DFT results

With transition-state theory on HSE06-D3(BJ)//r²SCAN+rVV10 with a CCSD(T) cluster correction, we obtain for the reaction H(g) + Cl* → HCl(g) (abstraction by a radical) at a surface Si atom on biaxially strained Cl-covered Si(001)-(2×1), ε = +3.0% (surface supercell of 2.51 nm²) (remark: r2SCAN+rVV10 missed its lab check on barriers) a log10 of the number of barrier crossings per second per free site from the gas at 1 Torr, 400 °C of 2.2, a log10 of the number of barrier crossings per second per free site from the gas at 1 Torr, 600 °C of 3.1, a log10 of the number of barrier crossings per second per free site from the gas at 1 Torr, 800 °C of 3.7 and a log10 of the number of barrier crossings per second per free site from the gas at 1 Torr, 1000 °C of 4.1. With transition-state theory on RPBE//r²SCAN+rVV10, we obtain for the etch step (*O)TiF3 + HF(g) → *OH + TiF4(g) (HF breaking the last Ti-O back bond; once the site has reacted with 2 HF; Ti in place of the reacting Si atom; the site also has a dative bond to *OH) on α-cristobalite SiO2(101) with 4.9 single silanols per nm² (1.63 nm² cell) (remark: r2SCAN+rVV10 missed its lab check on barriers; a higher saddle may lie on the way; the products lie above the transition state) a decadic logarithm of the barrier-crossing frequency per vacant site in s⁻¹ from the gas at 1 Torr and 25 °C of -11.9, a decadic logarithm of the barrier-crossing frequency per vacant site in s⁻¹ from the gas at 1 Torr and 250 °C of -6.0, a decadic logarithm of the barrier-crossing frequency per vacant site in s⁻¹ from the gas at 1 Torr and 600 °C of -2.8, a log10 of the rate constant in s⁻¹ for reaction from the adsorbed state at 25 °C of -5.9 and a log10 of the rate constant in s⁻¹ for reaction from the adsorbed state at 250 °C of 1.7.